formula & space group & method & bulk modulus [GPa] \\
\hline
monoclinic Ba$_{2}$VO$_{4}$ & P2$_{1}$/c & DFT-r2SCAN & 69 \\